DFT results

Compound, Space group, Theory, Range-separation parameter of the model dielectric function [Å⁻¹]
Ba₃Ta₂O₈, "R-3m, rhombohedral", a fit to the RPA's screening (on r2SCAN's bands), 1.36
ScIn3S6, R3, a fit to the RPA's screening (on r2SCAN's bands), 1.27
Mg₂CdZn₂Se₅, "Imm2, orthorhombic", a fit to the RPA's screening (on r2SCAN's bands), 1.18
orthorhombic LuAlO₃, -, a fit to the RPA's screening (on r2SCAN's bands), 1.52
Cd₂ZnS₃, "Imm2, orthorhombic", a fit to the RPA's screening (on r2SCAN's bands), 1.25
Ca₄Sb₂O₉, "P-3c1, trigonal", a fit to the RPA's screening (on r2SCAN's bands), 1.41
Cd₈Te₇Se, "F-43m, cubic", a fit to the RPA's screening (on r2SCAN's bands), 1.13
InGaAsP, "R3m, rhombohedral", a fit to the RPA's screening (on r2SCAN's bands), 1.20
KAg₃Te₂, "C2/m, monoclinic", a fit to the RPA's screening (on r2SCAN's bands), 1.21
CsAuSnS₃, "C2/m, monoclinic", a fit to the RPA's screening (on r2SCAN's bands), 1.19
InAlSe₃, "P6₁, hexagonal", a fit to the RPA's screening (on r2SCAN's bands), 1.17
Ag₂CdGeTe₂Se₂, "C2, monoclinic", a fit to the RPA's screening (on r2SCAN's bands), 1.16